At the r2SCAN + SOC level, CuNBr [P21/c] shows a valence-band spin splitting Δ_v of 0.00 meV, a VB spin-splitting coefficient α of 0.00 eV Å, a magnitude of the conduction-band spin splitting of 0.00 meV and a SOC-induced spin-splitting parameter α (conduction band) of 0.00 eV Å. At the DFT-r2SCAN level, Al₃C₂O₅Sc₃ [No. 194] shows a slope of E_g versus pressure of -1.9 meV/GPa, a calculated bandgap volume deformation potential α_V of 0.36 eV, a calculated volume deformation potential of the minimum direct band gap of -1.73 eV and a modulus of hydrostatic compression of 195 GPa. According to DFT-r2SCAN, the lanthanum niobium oxide LaNb₇O₁₂ [No. 14] has a modulus of hydrostatic compression of 179 GPa. At the DFT-r2SCAN level, Mg₁₆GaAl₁₂ intermetallic [No. 217] shows a ħω_p (intraband, unscreened) of 4.46 eV, a position of the lowest plasmon resonance of 13.01 eV, a localised surface plasmon Q factor (−ε_1/ε_2) for 633 nm light of 1.5, a solar absorptance α_s (opaque) of 16 %, a daylight transmission at 10 nm thickness of 12 % and a mean interband ε″ (800–2500 nm) of 96. According to r2SCAN+rVV10, K₂NaH₂IO₆·4H₂O [No. 2] has an oxygen 2p occupation number per atom of 5.0 and a centroid of the occupied O 2p PDOS (E_VBM = 0) of -2.66 eV. At the r2SCAN + SOC level, Ag₂Br₂CO₂ [No. 12] shows a r2SCAN band gap with spin-orbit coupling of 2.05 eV. At the DFT-r2SCAN level, the hafnium zirconium bismuth phosphide HfZrBiP [No. 187] (remark: metallic, and in good metals electrons carry most of the heat) shows a B/G of 1.70, a longitudinal wave velocity of 4.61 km/s, a transverse elastic wave velocity v_t of 2.65 km/s, a mean sound velocity v_m of 2.94 km/s, a T_Debye of 314 K and an amorphous limit of the lattice thermal conductivity of 0.71 W/(m K). At the DFT-r2SCAN level, ZrPtAgIn intermetallic [No. 216] shows a volume of 18.5 Å3/atom.